- reaction Ru(PhEt)* → Ru* + PhEt* on Ru(10-15), PhEt: ethylbenzene: RPBE//rev-vdW-DF2 (remark: the barrier may be too low, as DFT didn't follow the whole path) activation barrier from the adsorbed reactant 1.06 eV
- amorphous HfO₂ surface with an OH density of 6.7 nm⁻², reaction SiMe3(OMe) → SiMe3* + OMe* (with further changes of bonds; SiMe3(OMe) = methoxytrimethylsilane), 1.19 nm² surface unit cell: r²SCAN+rVV10 (remark: one patch of a glass that a learned potential made; other bonds change too) length of the new Si-O bond in the product 1.64 Å, length of the new O-Hf bond in the product 2.31 Å
- reaction TaF(OH)(g) → TaF(g) + OH(g): B2GP-PLYP-D3(BJ)//ωB97X-D3(BJ) (remark: not checked against measurements; a ground state's spin is unsure; spin-contaminated) bond dissociation energy at 0 K 5.57 eV
- the gas-phase dissociative electron attachment e⁻ + GaBr2I → GaBrI⁻ + Br: ωB97M-V//ωB97X-D3(BJ) (remark: not checked against measurements) thermochemical threshold energy at 0 K 0.16 eV
- aluminium nitride, N-site As, charge +3, spin 1/2, about C1 symmetry, nucleus: Al with 4 N at 1.86 to 1.91 Å, 4.96 Å from the atom with the most spin: HSE06 hybrid DFT (remark: the isotropic part lacks core polarization) principal ²⁷Al hyperfine value (smallest in size) 6.23 MHz, principal ²⁷Al hyperfine value (middle in size) 6.30 MHz, principal ²⁷Al hyperfine value (largest in size) 12.3 MHz
- amorphous SiO2 with 4.1 OH per nm², reaction O-H* + Ru(EtCp)2 → O-Ru(EtCp)* + EtCpH (Ru(EtCp)2 = bis(ethylcyclopentadienyl)ruthenium) at a full inhibitor layer of hexamethyldisilazane (bound by SiMe3(NHSiMe3) + H* → SiC3H9* + SiC3H11N; 2.8 per nm²), 1.45 nm² cell, gas at 10 Pa: transition-state theory on ωB97M-V//r²SCAN+rVV10 (remark: not checked against measurements; from a constrained structure, not a true saddle; one patch of a glass that a learned potential made; the slab has a lower form; with estimated vibrations) log10 of the rate constant of the reaction from the adsorbed state in s⁻¹ (250 °C) -45.0
- F-doped silicon oxide (SiOF) with 7 at.% F (amorphous Si₃₆F₈O₆₈ model), one H2 molecule, most stable location in one simulation box, center-to-nearest-atom distance in undisturbed glass: 2.77 Å, shortest contact: H···F 2.61 Å: r²SCAN+rVV10 (remark: not checked against measurements; the glass is a bond-switching model) solution energy (from the free gas, negative if bound) -0.12 eV, zero-point correction to the solution energy 0.07 eV
- O_i at the Σ3 (111)[11̄0] STGB in CsCl-type RuAl, solute coverage of 1.62 nm⁻²: LAK + Landauer transport (remark: the same calculation in r2SCAN missed its lab check on pure metals' clean boundaries; may not be converged) specific resistance added to the clean boundary's -0.29 fΩ m², specific resistance 1.23 fΩ m², mean electron reflection probability 63.1 %, Landauer conductance per area 0.5110 ×10¹⁵ S/m²
- gas-phase reaction Se(SiMe3)Cl → SeCl + SiMe3: CCSD(T)//PBE0-D3(BJ) bond dissociation enthalpy at 298 K 330.2 kJ/mol
- single gas-phase pair of neutral Cs and Hg atoms, lowest-lying state found, rV(r)/(Z_1Z_2) in atomic units: scalar-relativistic r²SCAN (remark: not checked against measurements) screening function (2.6 Å apart) 6.27e-05, screening function (2.8 Å apart) 4.05e-05, screening function (3 Å apart) 2.24e-05, screening function (3.25 Å apart) 7.65e-06, screening function (3.5 Å apart) -4.14e-07, screening function (3.75 Å apart) -4.46e-06
- cubic scandium trialuminide (No. 221), freestanding 0.43 nm thick membrane with (110) surface orientation, made, 3-atomic-layer slab, Al termination on both surfaces, 300 K, current ∥ [11̄0]: r2SCAN meta-GGA (remark: not checked against measurements; magnetic here, unlike the bulk, perhaps spuriously; functionals differ widely on its moments) ballistic conductance per width 3.05 G₀/nm, ballistic conductance per cross-sectional area 0.544 ×10¹⁵ S/m², ratio to the bulk's ballistic conductance per area 0.953, ratio to the bulk's conductivity (at the same constant relaxation time) 0.852, share of the ballistic conductance in the majority spin channel 43 %
- otherwise H-covered Si(110), band of the Ge-H stretch of GeH bonded to Ge and two Si (one mode per cell) at the reacting site after the step SiH4(g) → SiH3* + H* (at two bonded surface atoms (bare Ge and bare Ge)), 1.3 nm² cell: r²SCAN+rVV10 (remark: the product may have lower forms) harmonic wavenumber 2060 cm-1, anharmonic wavenumber (Morse estimate) 1979 cm-1, harmonic wavenumber with D in place of H 1466 cm-1
- tetragonal BaTiO3 (P4mm), Zr on Ti's site: HSE06 hybrid DFT (remark: the perfect host is probably unstable at 0 K; this charge state isn't settled) distance from the Zr atom to its nearest neighbour, O (charge +1) 2.01 Å, displacement of the Zr atom from the lattice site (charge +1) 0.08 Å, distance from the Zr atom to its nearest neighbour, O (charge 0) 2.01 Å, displacement of the Zr atom from the lattice site (charge 0) 0.07 Å
- amorphous In-Zn oxide (In:Zn = 1:5), O atom (bonded to 1 In and 3 Zn; 3.98 Å from the defect) at interstitial H (charge -1; as a hydroxyl; nearest metals Zn at 2.4 Å, Zn at 2.4 Å, Zn at 2.6 Å, Zn at 2.8 Å and Zn at 2.9 Å): r2SCAN meta-GGA (remark: not checked against measurements; a learned potential made the glass; it may ionize in a larger cell; metals trap two of the electrons, and in HSE06 such forms are almost never as stable as charge +1; includes a lasting rearrangement of the glass; without the cell's charged background, about 0.2 eV higher per unit of positive charge; with the core hole its sign may differ) initial-state O 1s binding-energy shift (relative to its element's mean in the defect-free film) -0.32 eV, initial-state O 1s binding-energy shift (relative to the same atom without the defect) -0.09 eV
- gaseous TeBr2, name: tellurium dibromide: binary-encounter-Bethe (BEB) theory on Hartree-Fock orbitals with an ωB97M-V threshold (remark: not checked against measurements) total electron-impact ionization cross section at 10 eV 0.391 Å², total electron-impact ionization cross section at 12 eV 1.08 Å², total electron-impact ionization cross section at 15 eV 3.29 Å², total electron-impact ionization cross section at 20 eV 6.67 Å², total electron-impact ionization cross section at 30 eV 10.4 Å², total electron-impact ionization cross section at 50 eV 12.8 Å²
- gaseous Nb(NMe2)3, name: tris(dimethylamido)niobium: B2GP-PLYP-D3(BJ)//ωB97X-D3(BJ) (remark: not checked against measurements) vertical ionization energy 5.68 eV, adiabatic ionization energy 4.87 eV
- gaseous Mo(CO)6⁻, doublet, anion of: hexacarbonylmolybdenum: ωB97X-D3(BJ) shortest Mo-C distance (center to ligand) 1.968 Å, longest Mo-C distance (center to ligand) 2.347 Å, smallest C-Mo-C angle 79 degrees, largest C-Mo-C angle 175 degrees
- H₂O⁺ + GaCl + 2e⁻ fragmentation channel of gas-phase GaCl(OH₂) under electron impact: PBE0-D3(BJ)//ωB97X-D3(BJ) (remark: not checked against measurements) thermochemical threshold energy at 0 K 12.71 eV
- alpha-Al2O3 (R-3c), interstitial N, charge 0, spin 1/2, about C1 symmetry, nucleus: O with 4 Al at 1.83 to 2.08 Å, 2.35 Å from the atom with the most spin: DD-PBE0 on HSE06 geometries (remark: the sign means little, as η is near 1) quadrupole coupling eQVzz/h of ¹⁷O -2.21 MHz
- bare amorphous InGaZnO4, C atom (bonded to 2 H, O and C; C-O 1.41 Å, C-C 1.51 Å; one of 3 alike) of intact adsorbed Si(OEt)4, coverage 0.86 per nm²: r²SCAN on r²SCAN+rVV10 geometries (remark: one small patch, and a learned potential made the glass; at best metastable, as a reacted form is lower) Bader charge of C (ground state) 0.62 e, Bader charge of C (with the core hole, counting its charge) -0.52 e, adsorbate's gain of Bader electrons with the core hole (which overstates the charge transfer) 0.10, range of the initial-state C 1s shifts over the like atoms (highest less lowest) 0.09 eV
- amorphous Si₃N₄ with surface densities of 4.3 NH₂ and 4.3 NH per nm², Mo(CO)6 adsorbed on a full inhibitor layer of CF3COOH (bound by CF3COOH + NH2* → C2O2F3* + NH3; 3.4 per nm²), 1.16 nm² surface unit cell: rev-vdW-DF2//r²SCAN+rVV10 (remark: not checked against measurements; one patch of a glass that a learned potential made; the slab has a lower form) molecular adsorption energy (negative if bound) -0.40 eV
- an extra Al atom in amorphous SiBCN with 8% H, charge +3, Fermi level at mid-gap, mean over cells' lowest sites: PBEsol on r²SCAN geometries (remark: not checked against measurements; the glass is a bond-switching model; the guest binds to a flaw of the glass in some cells; the glass settled further in some cells; this method may prefer other sites) solution energy (against bulk Al) 0.45 eV, solution energy (against a free Al atom) -3.36 eV
- Cu₂O(100) with 5.6×10¹⁴ cm⁻² bridging OH (copper native oxide model), bis(ethylcyclopentadienyl)ruthenium adsorbed on a full inhibitor layer of butanethiol (bound by BuSH + OH* → C4H9S* + H2O; 5.6 per nm²), 1.43 nm² surface unit cell: HSE06-D3(BJ)//r²SCAN+rVV10 (remark: not checked against measurements; crowded by its periodic images) molecular adsorption energy (negative if bound) -0.54 eV
- octafluorocyclobutane adsorbed on hydroxylated wurtzite ZnO(10-10), with 3.0 terminal OH, 3.0 bridging OH and 3.0 H2O per nm², intact molecule, surface coverage 0.75 nm^-2: rev-vdW-DF2//r²SCAN+rVV10 (remark: not checked against measurements) adsorption energy (negative if bound) -0.36 eV